Calculated properties

[binary-encounter-Bethe (BEB) theory on G0W0 levels//ωB97X-D3(BJ)] gaseous SiCl3(OtBu), name: (tert-butoxy)trichlorosilane (remark: not checked against measurements): ionization rate constant Kiz for Maxwellian electrons at Te = 2 eV = 3.3e-16 m³/s, ionization rate constant Kiz for Maxwellian electrons at Te = 3 eV = 3.5e-15 m³/s, ionization rate constant Kiz for Maxwellian electrons at Te = 5 eV = 2.8e-14 m³/s, ionization rate constant Kiz for Maxwellian electrons at Te = 10 eV = 1.6e-13 m³/s
[binary-encounter-Bethe (BEB) theory on G0W0 levels//ωB97X-D3(BJ)] gaseous SiH2(PH3), name: dihydrido(phosphine)silicon (remark: not checked against measurements): ionization rate constant Kiz for Maxwellian electrons at Te = 2 eV = 8.1e-16 m³/s, ionization rate constant Kiz for Maxwellian electrons at Te = 3 eV = 4.7e-15 m³/s, ionization rate constant Kiz for Maxwellian electrons at Te = 5 eV = 2.3e-14 m³/s, ionization rate constant Kiz for Maxwellian electrons at Te = 10 eV = 9.5e-14 m³/s
[binary-encounter-Bethe (BEB) theory on G0W0 levels//ωB97X-D3(BJ)] gaseous S(NEtMe)2, name: bis(ethylmethylamido)sulfur (remark: not checked against measurements): ionization rate constant Kiz for Maxwellian electrons at Te = 2 eV = 9.4e-16 m³/s, ionization rate constant Kiz for Maxwellian electrons at Te = 3 eV = 6.5e-15 m³/s, ionization rate constant Kiz for Maxwellian electrons at Te = 5 eV = 3.8e-14 m³/s, ionization rate constant Kiz for Maxwellian electrons at Te = 10 eV = 1.9e-13 m³/s
[binary-encounter-Bethe (BEB) theory on G0W0 levels//ωB97X-D3(BJ)] gaseous MnS, name: manganese monosulfide (remark: not checked against measurements): ionization rate constant Kiz for Maxwellian electrons at Te = 2 eV = 9.7e-16 m³/s, ionization rate constant Kiz for Maxwellian electrons at Te = 3 eV = 5.4e-15 m³/s, ionization rate constant Kiz for Maxwellian electrons at Te = 5 eV = 2.4e-14 m³/s, ionization rate constant Kiz for Maxwellian electrons at Te = 10 eV = 9.1e-14 m³/s
[binary-encounter-Bethe (BEB) theory on G0W0 levels//ωB97X-D3(BJ)] gaseous SnMe(NH2)3, name: triamido(methyl)tin (remark: not checked against measurements): ionization rate constant Kiz for Maxwellian electrons at Te = 2 eV = 5e-16 m³/s, ionization rate constant Kiz for Maxwellian electrons at Te = 3 eV = 3.8e-15 m³/s, ionization rate constant Kiz for Maxwellian electrons at Te = 5 eV = 2.3e-14 m³/s, ionization rate constant Kiz for Maxwellian electrons at Te = 10 eV = 1.1e-13 m³/s
[binary-encounter-Bethe (BEB) theory on G0W0 levels//ωB97X-D3(BJ)] gaseous BCl2, name: boron dichloride (remark: not checked against measurements): ionization rate constant Kiz for Maxwellian electrons at Te = 2 eV = 2e-16 m³/s, ionization rate constant Kiz for Maxwellian electrons at Te = 3 eV = 1.6e-15 m³/s, ionization rate constant Kiz for Maxwellian electrons at Te = 5 eV = 1.1e-14 m³/s, ionization rate constant Kiz for Maxwellian electrons at Te = 10 eV = 5.9e-14 m³/s
[binary-encounter-Bethe (BEB) theory on G0W0 levels//ωB97X-D3(BJ)] gaseous Hf(NMe2)3(OSiH3), name: tris(dimethylamido)(siloxo)hafnium (remark: not checked against measurements): ionization rate constant Kiz for Maxwellian electrons at Te = 2 eV = 1.3e-15 m³/s, ionization rate constant Kiz for Maxwellian electrons at Te = 3 eV = 9e-15 m³/s, ionization rate constant Kiz for Maxwellian electrons at Te = 5 eV = 5.3e-14 m³/s, ionization rate constant Kiz for Maxwellian electrons at Te = 10 eV = 2.6e-13 m³/s
[binary-encounter-Bethe (BEB) theory on G0W0 levels//ωB97X-D3(BJ)] gaseous GaH2Cl, name: chlorodihydridogallium (remark: not checked against measurements): ionization rate constant Kiz for Maxwellian electrons at Te = 2 eV = 1.5e-16 m³/s, ionization rate constant Kiz for Maxwellian electrons at Te = 3 eV = 1.4e-15 m³/s, ionization rate constant Kiz for Maxwellian electrons at Te = 5 eV = 1e-14 m³/s, ionization rate constant Kiz for Maxwellian electrons at Te = 10 eV = 5.3e-14 m³/s
[binary-encounter-Bethe (BEB) theory on Hartree-Fock orbitals with an ωB97M-V threshold] gaseous NiF(dmap), name: (1-dimethylamino-2-propoxo)fluoronickel (remark: not checked against measurements; its ionization threshold is unsure): ionization rate constant Kiz for Maxwellian electrons at Te = 2 eV = 2.1e-16 m³/s, ionization rate constant Kiz for Maxwellian electrons at Te = 3 eV = 2e-15 m³/s
[binary-encounter-Bethe (BEB) theory on G0W0 levels//ωB97X-D3(BJ)] gaseous CrO2Br2, name: dibromodioxochromium (remark: not checked against measurements): ionization rate constant Kiz for Maxwellian electrons at Te = 2 eV = 2.7e-16 m³/s, ionization rate constant Kiz for Maxwellian electrons at Te = 3 eV = 2.5e-15 m³/s, ionization rate constant Kiz for Maxwellian electrons at Te = 5 eV = 1.8e-14 m³/s, ionization rate constant Kiz for Maxwellian electrons at Te = 10 eV = 9.6e-14 m³/s
[binary-encounter-Bethe (BEB) theory on G0W0 levels//ωB97X-D3(BJ)] gaseous ScHCl2, name: dichlorohydridoscandium (remark: not checked against measurements): ionization rate constant Kiz for Maxwellian electrons at Te = 2 eV = 2.4e-16 m³/s, ionization rate constant Kiz for Maxwellian electrons at Te = 3 eV = 2.3e-15 m³/s, ionization rate constant Kiz for Maxwellian electrons at Te = 5 eV = 1.6e-14 m³/s, ionization rate constant Kiz for Maxwellian electrons at Te = 10 eV = 8.3e-14 m³/s
[binary-encounter-Bethe (BEB) theory on G0W0 levels//ωB97X-D3(BJ)] gaseous C2F4, name: tetrafluoroethylene (remark: not checked against measurements): ionization rate constant Kiz for Maxwellian electrons at Te = 2 eV = 5.8e-17 m³/s, ionization rate constant Kiz for Maxwellian electrons at Te = 3 eV = 5.5e-16 m³/s, ionization rate constant Kiz for Maxwellian electrons at Te = 5 eV = 4.6e-15 m³/s, ionization rate constant Kiz for Maxwellian electrons at Te = 10 eV = 3.3e-14 m³/s
[binary-encounter-Bethe (BEB) theory on Hartree-Fock orbitals with an ωB97M-V threshold] gaseous GaCl2(NiPr2), name: dichloro(diisopropylamido)gallium (remark: not checked against measurements): ionization rate constant Kiz for Maxwellian electrons at Te = 2 eV = 4.8e-16 m³/s, ionization rate constant Kiz for Maxwellian electrons at Te = 3 eV = 4.1e-15 m³/s, ionization rate constant Kiz for Maxwellian electrons at Te = 5 eV = 2.9e-14 m³/s, ionization rate constant Kiz for Maxwellian electrons at Te = 10 eV = 1.7e-13 m³/s
[binary-encounter-Bethe (BEB) theory on G0W0 levels//ωB97X-D3(BJ)] gaseous TaF4(OiPr), name: tetrafluoro(isopropoxo)tantalum (remark: not checked against measurements): ionization rate constant Kiz for Maxwellian electrons at Te = 2 eV = 9.6e-17 m³/s, ionization rate constant Kiz for Maxwellian electrons at Te = 3 eV = 1.3e-15 m³/s, ionization rate constant Kiz for Maxwellian electrons at Te = 5 eV = 1.3e-14 m³/s, ionization rate constant Kiz for Maxwellian electrons at Te = 10 eV = 9e-14 m³/s
[binary-encounter-Bethe (BEB) theory on G0W0 levels//ωB97X-D3(BJ)] gaseous TaCl(OMe), name: chloro(methoxo)tantalum (remark: not checked against measurements; a ground state's spin is unsure; spin-contaminated): ionization rate constant Kiz for Maxwellian electrons at Te = 2 eV = 1.2e-15 m³/s, ionization rate constant Kiz for Maxwellian electrons at Te = 3 eV = 6.3e-15 m³/s, ionization rate constant Kiz for Maxwellian electrons at Te = 5 eV = 2.9e-14 m³/s, ionization rate constant Kiz for Maxwellian electrons at Te = 10 eV = 1.2e-13 m³/s
[binary-encounter-Bethe (BEB) theory on G0W0 levels//ωB97X-D3(BJ)] gaseous TiF3(OH), name: trifluoro(hydroxo)titanium (remark: not checked against measurements): ionization rate constant Kiz for Maxwellian electrons at Te = 2 eV = 3.2e-17 m³/s, ionization rate constant Kiz for Maxwellian electrons at Te = 3 eV = 5e-16 m³/s, ionization rate constant Kiz for Maxwellian electrons at Te = 5 eV = 5.3e-15 m³/s, ionization rate constant Kiz for Maxwellian electrons at Te = 10 eV = 3.9e-14 m³/s